Simulation summary

- 3R-TaSe2: r2SCAN+rVV10 energy of formation -0.94 eV per atom